formula  symmetry  theory  remark  top optical phonon [cm⁻¹]
magnesium titanium indium nitride (MgTi$_{4}$InN$_{2}$)  P$\bar{6}$m2, No. 187  DFT (PBEsol)  without LO-TO splitting  607